Calculated properties

| compound | symmetry | case | functional | remark | result |
|---|---|---|---|---|---|
| GaN | P63mc | Li on Ga's site at the perfect basal screw dislocation, Burgers vector 1/3⟨11-20⟩, line along ⟨11-20⟩, core structure: shuffle set, in the middle of a six-membered ring, one defect per 12.7 Å of line | DFT (r2SCAN) | this method missed its lab check in Si | defect–dislocation interaction energy at defect charge q = -2, with attraction counted as positive 0.98 eV; defect–dislocation interaction energy at defect charge q = 0, with attraction counted as positive 1.62 eV; defect–dislocation interaction energy at defect charge q = -1, with attraction counted as positive 1.36 eV |
| Ta | Im-3m, #229 | interstitial Ta at the 1/2⟨111⟩ screw dislocation, b = 1/2⟨111⟩, line direction ⟨111⟩, defect spacing of 8.5 Å along the line | RPBE on PBEsol geometries | the same calculation in r2SCAN missed its lab check; may not be converged with the cell's size | segregation energy to the dislocation, sign chosen so that positive means attraction 0.29 eV |
| SiC | P6_3mc, #186 | P on C's site at the C core of the basal 90° Shockley partial, 4H polytype, Burgers vector 1/3⟨1-100⟩, line along ⟨11-20⟩, glide plane (0001), core structure: glide set, with the single-period reconstruction, one defect per 12.3 Å of line | DFT (r2SCAN) | this method missed its lab check in Si; the clean core has a lower form, which was corrected for; the core shifts or is rebuilt, so it depends on the defects' spacing | defect–dislocation interaction energy at defect charge q = +1, with attraction counted as positive 1.76 eV |
| Si | Fd-3m, #227 | Bi on Si's site at the 90° Shockley partial, Burgers vector 1/6⟨112⟩, line along ⟨110⟩, glide plane (111), core structure: glide set, with the single-period reconstruction, one defect per 15.4 Å of line | HSE06 on r2SCAN geometries | the same calculation in r2SCAN missed its lab check | Eb to the dislocation (Eb > 0 attractive), EF − E_VBM = 0.1 eV 0.45 eV; Eb to the dislocation (Eb > 0 attractive), EF − E_VBM = 0.98 eV 0.66 eV |